First-principles data

| formula | case | method | remark | core-level C 1s binding-energy shift (relative to C bonded to 3 H and Si in gaseous SiMe3(NHSiMe3)) [eV] | initial-state part of the C 1s shift (relative to C bonded to 3 H and Si in gaseous SiMe3(NHSiMe3)) [eV] | final-state (screening) part of the C 1s shift (relative to C bonded to 3 H and Si in gaseous SiMe3(NHSiMe3)) [eV] |
|---|---|---|---|---|---|---|
| amorphous SiO₂ surface with OH at an areal density of 4.1 nm⁻² | C atom (in a molecule with no bond to the surface; bonded to 3 H and Si; one of 6 alike) of intact adsorbed SiMe3(NHSiMe3), coverage 0.69 × 10¹⁴ cm⁻² | r2SCAN ΔSCF on r2SCAN+rVV10 geometries | not checked against measurements; one small patch, and a learned potential made the glass; the surface is metastable, as it has a lower form | -0.29 | 0.26 | -0.55 |